Task: estimate the Boltzmann equation in r2SCAN+rVV10 result for Be2Sn2AsP3 (space group C2).
Answer: Wigner coherence term as a fraction of the total lattice thermal conductivity at 300 K (r2SCAN, Boltzmann transport) 0.16 %, κ_L,max/κ_L,min at 300 K (r2SCAN, BTE) 1.12, lowest directional κ_L at 300 K (r2SCAN, phonon BTE) 27.15 W/m-K, mean relative phonon linewidth at 300 K (BTE, r2SCAN) 0.35 % and orientation-averaged phonon thermal conductivity at 300 K from r²SCAN Boltzmann transport calculations 28.41 W/m-K

Task: estimate the Boltzmann equation in r2SCAN result for Ca₃Ge₂P₄ (space group P2₁/c).
Answer: Wigner coherence term as a fraction of the total lattice thermal conductivity at 300 K (r2SCAN, Boltzmann transport) 6.97 %, maximum-to-minimum directional phonon thermal conductivity ratio at 300 K from the r²SCAN functional 1.39, r2SCAN phonon thermal conductivity κ_ph in the direction of poorest heat conduction at 300 K 3.99 W/m-K, mean relative phonon linewidth at 300 K (r2SCAN) 1.1 % and orientation-averaged phonon thermal conductivity at 300 K from r²SCAN Boltzmann transport calculations 4.60 W/m-K

Q: What does Boltzmann equation in r2SCAN give for Na₂AuSb (space group Cmcm)?
A: The Wigner coherence term as a fraction of the total lattice thermal conductivity at 300 K (r2SCAN, Boltzmann transport) is 16.43 %, the κ_L,max/κ_L,min at 300 K (r2SCAN, BTE) is 1.45, the lowest directional κ_L at 300 K (r2SCAN, phonon BTE) is 0.62 W/m-K, the mean relative phonon linewidth at 300 K (BTE, r2SCAN) is 7.29 % and the orientation-averaged phonon thermal conductivity at 300 K from r²SCAN Boltzmann transport calculations is 0.76 W/m-K.

Task: estimate the Boltzmann equation in r2SCAN result for Ba2Lu2O5 (space group Ima2).
Answer: Wigner coherence term as a fraction of the total lattice thermal conductivity at 300 K (r2SCAN, Boltzmann transport) 14.14 %, κ_L,max/κ_L,min at 300 K (r2SCAN, BTE) 1.09, r2SCAN phonon thermal conductivity κ_ph in the direction of poorest heat conduction at 300 K 2.43 W/m-K, mean relative phonon linewidth at 300 K (BTE, r2SCAN) 3.42 % and orientation-averaged phonon thermal conductivity at 300 K from r²SCAN Boltzmann transport calculations 2.54 W/m-K

Q: What does Boltzmann equation in r2SCAN give for SrB₂O₄ (space group Pbcn)?
A: The Wigner coherence term as a fraction of the total lattice thermal conductivity at 300 K (r2SCAN, Boltzmann transport) is 6.91 %, the κ_L,max/κ_L,min at 300 K (r2SCAN, BTE) is 4.20, the lowest directional κ_L at 300 K (r2SCAN, phonon BTE) is 2.19 W/m-K, the mean relative phonon linewidth at 300 K (BTE, r2SCAN) is 4.24 % and the orientation-averaged phonon thermal conductivity at 300 K from r²SCAN Boltzmann transport calculations is 4.55 W/m-K.

Q: What does Boltzmann equation in r2SCAN give for CaCo₂O₄ (space group Pnma)?
A: The Wigner coherence term as a fraction of the total lattice thermal conductivity at 300 K (r2SCAN, Boltzmann transport) is 1.51 %, the κ_L,max/κ_L,min at 300 K (r2SCAN, BTE) is 2.71, the lowest directional κ_L at 300 K (r2SCAN, phonon BTE) is 18.25 W/m-K, the mean relative phonon linewidth at 300 K (BTE, r2SCAN) is 0.56 % and the Tr(κ_L)/3 (r2SCAN, T = 300 K) is 29.0 W/m-K.

Q: What does Boltzmann equation in r2SCAN give for alpha-ZnAl₂S₄?
A: The Wigner coherence term as a fraction of the total lattice thermal conductivity at 300 K (r2SCAN, Boltzmann transport) is 4.75 %, the κ_L,max/κ_L,min at 300 K (r2SCAN, BTE) is 1.00, the lowest directional κ_L at 300 K (r2SCAN, phonon BTE) is 11.79 W/m-K, the mean relative phonon linewidth at 300 K (BTE, r2SCAN) is 1.41 %, the orientation-averaged phonon thermal conductivity at 300 K from r²SCAN Boltzmann transport calculations is 11.79 W/m-K and the r2SCAN orientationally averaged lattice thermal conductivity κ_lat for 20 nm grains at 300 K is 3.35 W/m-K.

Task: estimate the Boltzmann equation in r2SCAN result for CuInSiS₄ (space group I-4).
Answer: Wigner coherence term as a fraction of the total lattice thermal conductivity at 300 K (r2SCAN, Boltzmann transport) 1.14 %, κ_L,max/κ_L,min at 300 K (r2SCAN, BTE) 1.39, lowest directional κ_L at 300 K (r2SCAN, phonon BTE) 6.94 W/m-K, mean relative phonon linewidth at 300 K (BTE, r2SCAN) 2.85 % and Tr(κ_L)/3 (r2SCAN, T = 300 K) 7.84 W/m-K

Q: What does Boltzmann equation in r2SCAN give for Eu₂GeS₄ (space group P2₁)?
A: The Wigner coherence term as a fraction of the total lattice thermal conductivity at 300 K (r2SCAN, Boltzmann transport) is 9.24 % and the mean relative phonon linewidth at 300 K (BTE, r2SCAN) is 3.49 %.

Task: estimate the Boltzmann equation in r2SCAN result for MgZr2O5 (space group Cmcm).
Answer: Wigner coherence term as a fraction of the total lattice thermal conductivity at 300 K (r2SCAN, Boltzmann transport) 4.74 %, κ_L,max/κ_L,min at 300 K (r2SCAN, BTE) 1.27, lowest directional κ_L at 300 K (r2SCAN, phonon BTE) 8.12 W/m-K, mean relative phonon linewidth at 300 K (r2SCAN) 2.6 % and orientation-averaged phonon thermal conductivity at 300 K from r²SCAN Boltzmann transport calculations 9.52 W/m-K

Q: What does Boltzmann equation in r2SCAN give for PtAlO₄ (space group I4₁md)?
A: The Wigner coherence term as a fraction of the total lattice thermal conductivity at 300 K (r2SCAN, Boltzmann transport) is 0.97 % and the mean relative phonon linewidth at 300 K (BTE, r2SCAN) is 0.57 %.

Task: estimate the Boltzmann equation in r2SCAN result for ordered Sc₀.₂₅Ga₀.₇₅N (space group Cm).
Answer: Wigner coherence term as a fraction of the total lattice thermal conductivity at 300 K (r2SCAN, Boltzmann transport) 0.00 %, κ_L,max/κ_L,min at 300 K (r2SCAN, BTE) 1.50, lowest directional κ_L at 300 K (r2SCAN, phonon BTE) 54.31 W/m-K, mean relative phonon linewidth at 300 K (BTE, r2SCAN) 0.40 % and Tr(κ_L)/3 (r2SCAN, T = 300 K) 65.8 W/m-K